Simulation summary

As2PSb (R3m)
functional: r2SCAN+rVV10
theoretical electronic band gap Eg with SOC included: 0.00 eV

Ni2Pt8V (C2/m)
functional: r²SCAN
theoretical electronic band gap Eg with SOC included: 0.00 eV

Nb8Pt2Ta3 (P-1)
functional: r²SCAN
theoretical electronic band gap Eg with SOC included: 0.00 eV

AlB2Ir5Sc2 (P4/mbm)
functional: r²SCAN
theoretical electronic band gap Eg with SOC included: 0.00 eV

Bi2CoHf6 (P-62m)
functional: r²SCAN
theoretical electronic band gap Eg with SOC included: 0.00 eV

NaPb2Se4Tl (P2/m)
functional: r2SCAN+rVV10
theoretical electronic band gap Eg with SOC included: 0.00 eV

Ir5Nb (Cmmm)
functional: r²SCAN
theoretical electronic band gap Eg with SOC included: 0.00 eV

AgAu3Ca2Ge4 (P-4m2)
functional: r²SCAN
theoretical electronic band gap Eg with SOC included: 0.00 eV

Cs2NpPaS4 (P2/m)
functional: r2SCAN+rVV10
theoretical electronic band gap Eg with SOC included: 0.00 eV

TaTe5 (Cmcm)
functional: HSE06
theoretical electronic band gap Eg with SOC included: 0.00 eV

HgAs2 (C2/m)
functional: HSE06
theoretical electronic band gap Eg with SOC included: 0.00 eV

Au3Ga2Zn2 (C2/m)
functional: r²SCAN
theoretical electronic band gap Eg with SOC included: 0.00 eV